According to LDA, CsMnTe2 in P-1 has a largest spin moment on one atom of 3.836 μB.
At the r2SCAN level, Sc2TiVO6 in R3 (remark: not the ground state) shows a largest spin moment on one atom of 2.098 μB.
At the MS0 level, MgLa3Ce3Sn in P-4m2 shows a largest spin moment on one atom of 1.196 μB.
At the r2SCAN level, a selenium dopant on a chlorine site (SeCl) in Sn2F3Cl in P213 (1 in every 4 substituted) (remark: doubtful) shows a largest spin moment on one atom of 0.467 μB.
According to LAK, Mn2FeTaO6 in R3 has a largest spin moment on one atom of 4.480 μB.
At the PBEsol level, a molybdenum dopant on a copper site (MoCu) in delafossite CuGaO2 (14.3% Mo substitution) (remark: doubtful: the result may have an error that comes from the set-up or the analysis) shows a largest spin moment on one atom of 2.217 μB.
According to PBEsol+U, hexagonal Gd2O3 has a largest spin moment on one atom of 6.849 μB.
According to SCAN+rVV10, the (10-10) surface of MnSe in P63mc (10.8 Å film) (remark: not the ground state) has a largest spin moment on one atom of 4.502 μB.
At the HSE06 level, a zircon-type DyAsO4(110) slab (5.0 Å thick film) shows a largest spin moment on one atom of 4.911 μB.
According to PBEsol, Cs2PuO2Cl4 in C2/m has a largest spin moment on one atom of 1.632 μB.
At the MN15 level, a lead dopant on an aluminum site (PbAl) (site 4 of 6) in ordered Ga0.25Al0.75As in R3m (1 in every 18 substituted) shows a largest spin moment on one atom of 0.099 μB.
At the HSE06 level, a CsNiI3(10-10) slab in P63/mmc (20.5 Å thick film) (remark: not the ground state) shows a largest spin moment on one atom of 1.565 μB.
At the r2SCAN+D3(BJ)-ATM level, a carbon dopant on an oxygen site (CO) (next to 2 Zr) in Ruddlesden-Popper Ba2ZrO4 in I4/mmm (1 in every 20 substituted) (remark: doubtful: differences from other cells or methods may come from unequal k-meshes, smearings or other settings) shows a largest spin moment on one atom of 1.160 μB.
According to HSE12s, MnSn4Te5 in I4 (remark: not the ground state) has a largest spin moment on one atom of 4.746 μB.
At the HISS level, Sr2MnO3Cl in P4/nmm shows a largest spin moment on one atom of 3.457 μB.
At the LDA level, AgCu2BiF8 in I-4 shows a largest spin moment on one atom of 0.000 μB.
At the mBEEF level, Cs2MgMnCl6 in I4/mmm shows a largest spin moment on one atom of 4.587 μB.
According to HISS, a lacunar spinel V4GeSe8(001) slab (5.0 Å thick film) has a largest spin moment on one atom of 2.013 μB.
At the HSE06 level, a neutral antimony monovacancy (VSb) in full-Heusler Ba2AuSb (supercell size: 32 atoms) shows a largest spin moment on one atom of 0.017 μB.
At the SCAN level, MnCr2Se4 in Fd-3m shows a largest spin moment on one atom of 4.349 μB.
At the r2SCAN level, Ag2FeSnSe4 in Pmn21 (remark: not the ground state) shows a largest spin moment on one atom of 3.355 μB.
At the PBEsol level, a (10-10) film of LiTl2TiCl6 (≈12-Å-thick layer with the outermost Cl substituted by I, indices in the ordered crystal's lattice basis) shows a largest spin moment on one atom of 0.805 μB.
According to PBEsol+U, beta-UNiO4 has a largest spin moment on one atom of 1.787 μB.
According to PBEsol, a Sr2RuCuO6(100) slab in I4/m (5.2 Å thick film) has a largest spin moment on one atom of 0.403 μB.
According to PBEsol+SOC, a bismuth dopant on a manganese site (BiMn) in K2MnH6 in Fm-3m (1 in every 4 substituted) has a largest spin moment on one atom of 3.051 μB and a largest orbital moment on one atom, in size of 0.002 μB.
At the GAM level, CdIn15Se16 in P3m1 (remark: doubtful: the moment doesn't fit the electron count, so bands are partly filled on this k-mesh) shows a largest spin moment on one atom of 0.030 μB.
At the r2SCAN level, Na3SmBr6 in R-3 shows a largest spin moment on one atom of 4.965 μB.
According to r2SCAN, BaCoS2O8 in C2/m has a largest spin moment on one atom of 2.738 μB and a median energy of the optical transitions of 12.39 eV.
At the mTASK level, PuBr3-type NdBr3 shows a largest spin moment on one atom of 2.960 μB.
According to r2SCAN, Mn3Sn2S2 in R-3m (remark: doubtful: the moment doesn't fit the electron count, so bands are partly filled on this k-mesh) has a largest spin moment on one atom of 2.408 μB.
At the optB88-vdW level, a germanium dopant on an oxygen site (Ge_{O}) (next to 2 V) in cubic HfV2O7 in Pa-3 (1 in every 28 substituted) (remark: doubtful: differences from other cells or methods may come from unequal k-meshes, smearings or other settings) shows a largest spin moment on one atom of 0.523 μB.
At the HSE06 level, a HNiOCl(11-20) slab in P63mc (5.0 Å thick film) shows a largest spin moment on one atom of 1.732 μB.